Calculated properties

Crystal, Method, Energy above the binaries [meV per atom]
"14 µm of 3C-BP, doped to 2e15 cm⁻³", DFT (PBEsol), 0.0